Simulation summary

With r²SCAN+rVV10, we obtain for BaB2O4 (space group C2) (window: 550 1000) a frequency of the strongest IR mode between 550 and 1000 cm⁻¹ of 695 cm^-1, a maximum IR mode intensity (550–1000 cm⁻¹) of 218 km/mol per formula unit, a total IR intensity per unit volume between 550 and 1000 cm⁻¹ of 5.95 km/mol per Å³ and a highest zone-centre vibrational wavenumber excluding the longitudinal-optical (LO) shift of 1465 cm^-1.